crystal, space group, case, method, result
Cu2Si3P5, Imm2, temperature: 1200, PET-MAD, "mean linear thermal expansion from 300 K to 1200 K in dynamics under a universal potential 7.1 10⁻⁶/K; largest less least expansion among the cell's axes, from 300 K to 1200 K, in dynamics under a universal potential 2.3 10⁻⁶/K"
Sr2CoO4, I4/mmm, -, DFT (r2SCAN), energy of formation -2.29 eV/atom